- ZrTiSi4 [Pmmn], +1% biaxial strain in the (010) plane: TPSS density of states within about 0.4 eV of the Fermi level 0.278 states/eV per atom
- monoclinic PbSc2ZrO6 [P21/c]: DFT-PBE calculated smallest direct gap 0.720 eV
- rhombohedral InGa2AlO6 [R3]: DFT-PBEsol lattice constant a 5.078 Å, lattice constant c 13.64 Å, density 6.169 g/cm³, mean distance to the nearest neighbour 1.936 Å, shortest distance from O to its first shell of neighbours 1.915 Å, longest distance from O to its first shell of neighbours 2.263 Å
- monoclinic In3AlP2As2 [Cm], +1.5% (100) biaxial strain: CHGNet 0.3.0 (machine-learned potential) volume 26.3 Å³ per atom